* YbMgH4 (Cmc21): r²SCAN mean Bader charge (Yb) 1.52 e, mean Bader charge (Mg) 1.65 e, mean Bader charge (H) -0.79 e
* La₂NiPd₃Ge₄ (P4̄m2): r²SCAN absorption of a small sphere in water (400 to 700 nm) 23 μm²/μm³, absorption of a small sphere in water (700 to 1350 nm) 7.0 μm²/μm³
* Cr3Si-type Nb₃Os: r²SCAN permittivity at 633 nm (ε1) 1.9, permittivity at 633 nm (ε2) 37
* BaFe₂AmO₅ (P4/mmm): r2SCAN+U electrons per atom (filled shells, Ba 5p) 5.9, band centre from the Fermi level (filled shells, Ba 5p) -13.20 eV, electrons per atom (filled shells, Fe 3d) 5.9, band centre from the Fermi level (filled shells, Fe 3d) -6.18 eV, electrons per atom (filled shells, Am 6d) 1.3, band centre from the Fermi level (filled shells, Am 6d) -5.13 eV